Calculated properties

Compound & Space group & Case & Functional & Remark & Result \\
\hline
Cu$_{2}$CdGeSe$_{2}$Te$_{2}$ & Fmm2, no. 42 & -2.4% uniaxial strain parallel to [100] & PET-OMat-S (machine-learned potential) & - & strain energy 2.680 meV per atom; uniaxial stress σ (positive in tension) -1.331 GPa \\
HfPtGe & Pnma, no. 62 & +1.5% (010) biaxial strain & HSE12s & - & strain energy 6.897 meV per atom; average in-plane stress (tensile positive) 4.299 GPa \\
Cs$_{2}$RbTl$_{3}$I$_{6}$ & C2/m, no. 12 & -3.6% (001) biaxial strain & PBEsol & - & strain energy 4.727 meV per atom; average in-plane stress (tensile positive) -0.453 GPa \\
V$_{5}$Pd & P4/mmm, no. 123 & +0.8% (001) biaxial strain & MEAM (force field) & - & strain energy 1.393 meV per atom; average in-plane stress (tensile positive) 1.943 GPa \\
Co$_{5}$Al$_{4}$ & I4/mmm, no. 139 & -4.5% (001) biaxial strain & MEAM (force field) & - & strain energy 41.87 meV per atom; average in-plane stress (tensile positive) -12.44 GPa \\
triclinic Zn4Cd6SeSTe8 & P1, no. 1 & (001) biaxial strain, ε = -0.5% & Stillinger-Weber (force field) & - & strain energy 0.384 meV per atom; average in-plane stress (tensile positive) -0.418 GPa \\
Ruddlesden–Popper Sr$_{3}$Ru$_{2}$O$_{7}$ & I4/mmm, no. 139 & [110], [001] shear strain component = +3.6% & CHGNet 0.3.0 (machine-learned potential) & - & strain energy 1.814 meV per atom; τ 1.250 GPa \\
Pb2SSe & - & sheet, +0.8% biaxial strain in its plane & PBEsol & - & strain energy 1.122 meV per atom; average in-plane stress (tensile positive) 0.529 N/m \\
Ta2Mo4C3 & C2/m & -2.4% biaxial strain in the (001) plane & MACE-MPA-0 (machine-learned potential) & - & strain energy 18.38 meV per atom; average in-plane stress (tensile positive) -9.858 GPa \\
t-Se & - & [0001], [1$\bar{1}$00] shear strain component = +2.25% & r²SCAN+D3(BJ) & doubtful: it relaxed to a cell whose proportions differ from the given one's by over 8% & strain energy 0.966 meV per atom; τ 0.508 GPa \\
FeIr$_{8}$ & I4/mmm, no. 139 & +1% (001) biaxial strain & r2SCAN & doubtful & strain energy 4.896 meV per atom \\
Ca$_{3}$RhCu & P2$_{1}$/m, no. 11 & -0.8% (100) biaxial strain & r2SCAN & - & strain energy 0.808 meV per atom; average in-plane stress (tensile positive) -0.579 GPa \\
HfSnSe$_{4}$ & P$\bar{3}$m1, no. 164 & +2% (0001) biaxial strain & r²SCAN+D3(BJ) & - & strain energy 8.667 meV per atom; average in-plane stress (tensile positive) 2.645 GPa \\
Pt$_{2}$AgAuGa$_{4}$ & Pm, no. 6 & +2% (010) biaxial strain & r2SCAN & doubtful & strain energy 5.131 meV per atom \\
cubic Cs2InBiI6 & Fm-3m, no. 225 & (111) biaxial strain, ε = -3% & PBEsol & - & strain energy 2.167 meV per atom; average in-plane stress (tensile positive) -0.324 GPa \\
Y2BiO2 & I4/mmm & +3.6% uniaxial strain along [100] & MACE-MPA-0 (machine-learned potential) & - & strain energy 5.439 meV per atom; uniaxial stress σ (positive in tension) 2.466 GPa \\
Hf$_{2}$Sn$_{3}$S$_{4}$Se$_{6}$ & P3m1, no. 156 & -1.5% (0001) biaxial strain & rev-vdW-DF2 & - & strain energy 4.986 meV per atom; average in-plane stress (tensile positive) -2.164 GPa \\
In3VO7 & R3m & -1% biaxial strain in the (0001) plane & r2SCAN & - & strain energy 0.864 meV per atom; average in-plane stress (tensile positive) -0.723 GPa \\
C$_{6}$H$_{7}$N$_{3}$O$_{3}$ & P2$_{1}$/c, no. 14 & +0.8% (001) biaxial strain & rVV10 & - & strain energy 0.115 meV per atom; average in-plane stress (tensile positive) 0.269 GPa \\
Ti$_{2}$WAl$_{2}$ & C2/m, no. 12 & ε$_{biax}$ = +2.4% in the (001) plane, all other strains zero & EAM (force field) & doubtful: it relaxed to a cell whose proportions differ from the given one's by over 8% & strain energy 13.22 meV per atom; average in-plane stress (tensile positive) 4.934 GPa \\
SnO$_{2}$ & Fd$\bar{3}$m, no. 227 & [110], [001] shear strain component = +4.5% & PET-OMat-S (machine-learned potential) & - & strain energy 6.298 meV per atom; τ 2.906 GPa \\
Pt$_{7}$Ni$_{5}$ & Pmm2, no. 25 & ε$_{biax}$ = +2% in the (010) plane, all other strains zero & MEAM (force field) & - & strain energy 16.10 meV per atom; average in-plane stress (tensile positive) 9.028 GPa \\
MoRu$_{2}$ & C2/m, no. 12 & +1% uniaxial strain parallel to [100] & PET-OMat-S (machine-learned potential) & - & strain energy 1.426 meV per atom; uniaxial stress σ (positive in tension) 3.110 GPa \\
SiGe3 & P3m1 & +3% biaxial strain in the (0001) plane, other dimensions held & PBEsol & - & strain energy 20.92 meV per atom; average in-plane stress (tensile positive) 4.836 GPa \\
orthorhombic SiSe$_{2}$ & - & -3% (001) biaxial strain & LDA & doubtful: it relaxed to a cell whose proportions differ from the given one's by over 8% & strain energy 6.548 meV per atom; average in-plane stress (tensile positive) -1.226 GPa \\
Ge$_{3}$Se$_{4}$ & C2/m, no. 12 & -0.8% (010) biaxial strain & MACE-MPA-0 (machine-learned potential) & - & strain energy 0.662 meV per atom; average in-plane stress (tensile positive) -0.563 GPa \\
elpasolite Cs$_{2}$NaScCl$_{6}$ & - & +2% (001) biaxial strain & LDA & - & strain energy 3.728 meV per atom; average in-plane stress (tensile positive) 1.146 GPa \\
SiF$_{4}$ & C2/c, no. 15 & +1% (001) biaxial strain & r²SCAN+D3(BJ) & - & strain energy 0.179 meV per atom; average in-plane stress (tensile positive) 0.212 GPa \\
Ba2HfTaO6 & P4/mmm & +2% biaxial strain in the (110) plane, other dimensions held & MACE-MPA-0 (machine-learned potential) & - & strain energy 12.49 meV per atom; average in-plane stress (tensile positive) 6.535 GPa \\
La2Mo4O15 & P21/c & +0.5% biaxial strain in the (001) plane & MACE-MPA-0 (machine-learned potential) & - & strain energy 0.162 meV per atom; average in-plane stress (tensile positive) 0.347 GPa \\
PrMo$_{2}$Si$_{2}$C & P4/mmm, no. 123 & -1.5% (001) biaxial strain & MACE-MPA-0 (machine-learned potential) & - & strain energy 10.11 meV per atom; average in-plane stress (tensile positive) -6.902 GPa \\
KAlTe$_{2}$ & P4$_{2}$/m, no. 84 & +3% (001) biaxial strain & MACE-MPA-0+D3(BJ) (machine-learned potential) & - & strain energy 4.239 meV per atom; average in-plane stress (tensile positive) 0.475 GPa \\